First-principles data

Compound  Space group  Case  Method  Result
CoIn6  P4/mmm  -  PBEsol+DMFT  maximum PM-phase persistent d-shell moment 0.312 μ_B; max. instantaneous d moment 1.434 μ_B; quasiparticle mass renormalisation 1.290
half-Heusler ZrPdGe  -  Hf-for-Zr substitution, 1 in 8  PBEsol+DMFT  maximum PM-phase persistent d-shell moment 0.000 μ_B; max. instantaneous d moment 0.848 μ_B
PdTl2Cl6  #225  -  PBEsol+DMFT  maximum PM-phase persistent d-shell moment 0.000 μ_B; max. instantaneous d moment 1.068 μ_B
W2MoCrN4  #187  neutral W-site vacancy, 32-atom cell  PBEsol+DMFT  maximum PM-phase persistent d-shell moment 0.819 μ_B; max. instantaneous d moment 2.091 μ_B
TiMnRuSn  #216  (110) surface, 4.3 Å film  PBEsol+DMFT  maximum PM-phase persistent d-shell moment 2.946 μ_B; max. instantaneous d moment 3.237 μ_B
MgFeRhPt  F-43m  neutral Mg-on-Fe antisite, 32-atom cell  PBEsol+DMFT  maximum PM-phase persistent d-shell moment 2.928 μ_B; max. instantaneous d moment 3.054 μ_B
MnFeAl2  #63  -  PBEsol+DMFT  maximum PM-phase persistent d-shell moment 2.131 μ_B; max. instantaneous d moment 2.612 μ_B
BaNiAuP  #129  (100) surface, 3.9 Å film  PBEsol+DMFT  maximum PM-phase persistent d-shell moment 0.047 μ_B; max. instantaneous d moment 0.979 μ_B